Simulation summary

Within DFT-HSE06, a Na-on-Sc substitution in ordered Sc0.125Al0.875N (space group Cm) (alloy with ordered site occupancies) (remark: this charge state isn't settled) is found to have a distance from the Na atom to its nearest neighbour, N (charge +1) of 2.17 Å, a displacement of the Na atom from the lattice site (charge +1) of 0.06 Å, a distance from the Na atom to its nearest neighbour, N (charge 0) of 2.14 Å and a displacement of the Na atom from the lattice site (charge 0) of 0.07 Å.